Simulation summary

| Compound | Symmetry | Theory | Result | experiment |
|---|---|---|---|---|
| barium iron titanium oxide (Ba3Fe2TiO8) | Ama2 | r2SCAN+U | net magnetic moment 0.0 μB per atom | - |
| silver gallium telluride (AgGaTe2) | I-42d | ensemble Monte Carlo (on r2SCAN's valleys corrected by HSE06) | mean velocity of electrons over their first 50 nm at 100 kV/cm 4.36 10⁷ cm/s; drift velocity of electrons at 100 kV/cm 0.36 10⁷ cm/s | - |
| scandium sulfate (Sc2(SO4)3) | R-3 | r2SCAN | density 2.52 g/cm³; energy above competing phases -324 meV/atom; cohesive energy 5.25 eV/atom | density = 2.565 g/cm³ (rhombohedral, powder, X-ray) |
| Na3BeAlSi2O8 | P21212 | r2SCAN | bulk modulus 80 GPa | - |